Calculated properties

silver (001) on top of strontium molybdate (001) was studied in r²SCAN+rVV10 with HSE06 band edges, where its n-type Schottky barrier height equals 0.78 eV.
the Hf0.9Al0.1O1.95/InAlAs2 interface was studied in r2SCAN meta-GGA (remark: a learned potential made the glass; this method failed its lab check), where its mass density of the insulator equals 8.418 g/cm^3 and its relative permittivity of the insulating film at optical frequencies equals 3.997.
a P31c silicon nitride (10-10)/Fm-3m palladium (110) stack was studied in r²SCAN+rVV10 (remark: an idealized interface; this method failed its lab check), where its inverse areal capacitance of the interface with ions held fixed equals -3.4 m²/F and its EOT adder in the frozen-ion approximation equals -1.2 Å.
Within r2SCAN meta-GGA, the osmium dioxide/gallium nitride (10-10) interface is found to have an interfacial energy per unit area (γ_int) of 0.33 J/m^2.
F-43m cadmium selenide (100) on F-43m gallium antimonide (100), fit 2 was studied in r²SCAN+rVV10 with dielectric-dependent hybrid r²SCAN band edges, where its VBO (CdSe relative to GaSb) equals -1.35 eV.
Within HSE06 with r²SCAN's spin-orbit shift, TeO2 on ZrNI is found to have a calculated band gap Eg of ZrNI of 1.168 eV and a calculated band gap Eg of TeO2 of 3.665 eV.
a P-31m calcium metaantimonate (10-11)/R-3m TlErS2 (0001) stack was studied in r²SCAN+rVV10, where its work per unit area to separate the interface into two free surfaces equals 0.28 J/m^2, its closest atomic contact across the interface equals 2.80 Å and its potential step due to the interface dipole equals 0.14 eV.
Within r2SCAN meta-GGA, the zirconium diboride/boron arsenide (001) interface is found to have an interfacial energy per unit area (γ_int) of 1.32 J/m^2.
copper (001) on top of tungsten disilicide (110) was studied in r²SCAN+rVV10, where its reversible work per unit area to separate the interface into two free surfaces equals 3.36 J/m^2, its W_adh (upper limit 2 × metal surface energy) equals 3.36 J/m^2, its contact angle equals 49 deg and its equilibrium interfacial distance d0 equals 2.00 Å.
Within r²SCAN+rVV10, copper (111) on top of platinum silicide (111) is found to have a reversible work per unit area to separate the interface into two free surfaces of 2.79 J/m^2, a W_adh (upper limit 2 × metal surface energy) of 2.79 J/m^2, a contact angle of 60 deg and an equilibrium interfacial distance d0 of 1.84 Å.
the tantalum disulfide/6H-SiC (000-1) interface was studied in r2SCAN meta-GGA, where its interfacial energy per unit area (γ_int) equals 1.58 J/m^2.
Within r²SCAN+rVV10, a Pnma platinum monogermanide (101)/I-42m Cu2CdSnTe4 (101) stack (remark: this method failed a lab check: work of separation) is found to have a work per unit area to separate the interface into two free surfaces of 1.46 J/m^2.
Within r²SCAN+rVV10, a Pm-3m TiIr3 (100)/Pm-3m strontium zirconate (100) stack (remark: this method failed a lab check: work of separation) is found to have a work per unit area to separate the interface into two free surfaces of 2.01 J/m^2.
Within a dielectric-dependent hybrid+SOC, the β-(In0.125Ga0.875)2O3/β-Al0.25In0.25Ga1.5O3 heterojunction, (010) orientation, at the in-plane lattice constant of β-Ga2O3 (remark: this method failed a lab check: barrier for holes) is found to have a VBO (β-(In0.125Ga0.875)2O3 relative to β-Al0.25In0.25Ga1.5O3) of -0.047 eV.
a R-3 zinc metatitanate (0001)/Fm-3m lithium oxide (111) stack was studied in r²SCAN+rVV10, where its work per unit area to separate the interface into two free surfaces equals 1.30 J/m^2, its closest atomic contact across the interface equals 1.92 Å and its potential step due to the interface dipole equals 1.50 eV.
Within r2SCAN meta-GGA, the Co host with As solute at T = 900 K is found to have a grain boundary segregation free energy of -0.682 eV, an E_seg at the most stable site of -0.836 eV and a solute misfit volume of 2.991 Å^3.
Within r²SCAN+rVV10, I4/mcm CuAl2(110) on F-43m NbFeSb(110) (remark: this method failed a lab check: work of separation) is found to have a work per unit area to separate the interface into two free surfaces of 2.63 J/m^2.
GaN/In0.375Ga0.625N on In0.1875Ga0.8125N(10−10) was studied in HSE06+SOC, where its CBO (In0.375Ga0.625N relative to GaN) equals -0.709 eV, its calculated band gap Eg of GaN equals 2.856 eV and its calculated band gap Eg of In0.375Ga0.625N equals 1.963 eV.
Within r2SCAN meta-GGA, the HfPd3/silicon (100) interface is found to have an interfacial energy per unit area (γ_int) of 0.72 J/m^2.
the Ti2Pd/AlGaAs2 (110) interface was studied in r²SCAN with HSE06 band edges (remark: this method failed its lab check), where its n-type Schottky barrier height equals 0.79 eV and its p-type Schottky barrier height equals 0.95 eV.
Within r²SCAN+rVV10 with HSE06 band edges, monolayer WTeS stacked on monolayer Mo0.5W0.5Te2 (remark: this method failed a lab check: barrier for holes) is found to have a VBO (Mo0.5W0.5Te2 relative to WTeS) of 1.028 eV.
Within r²SCAN+rVV10, a Pm-3m HfIr3 (111)/P6/mmm LaZn5 (0001) stack is found to have a work per unit area to separate the interface into two free surfaces of 4.00 J/m^2, a closest atomic contact across the interface of 2.55 Å and a contact potential difference (CPD) of 0.28 eV.
Within r²SCAN+rVV10, an Im-3m tantalum (110)/Fd-3m silicon (110) stack is found to have a closest atomic contact across the interface of 2.49 Å and a potential step due to the interface dipole of -0.03 eV.
Within HSE06 hybrid DFT, the fluorine interstitial defect at the interface formed by GaAs on the (001) face of germanium (2D concentration of 1.55×10¹⁴ atoms per cm²) is found to have an E_seg (from bulk Ge) of -0.50 eV, an energy of segregation to the interface from within GaAs of -0.30 eV and an E(impurity in GaAs) − E(impurity in Ge) of -0.20 eV.